When an F atom (in F4W; bonded to W; one of 4 alike) of the adsorbed product of the step O-H* + O-WF5* → (O)2WF4* + HF (earlier: WF6 binds at O-H and loses F as HF) on hydroxylated α-Al2O3(0001), with 15.3 bridging OH per nm² (coverage 0.73 per nm²) is calculated with r²SCAN ΔSCF on r²SCAN+rVV10 geometries (remark: its lab check passed, but had no case like this; the product may have lower forms), the core-level F 1s binding energy (from the vacuum level of the adsorbate-free surface, calibrated to one measured line) is 688.84 eV.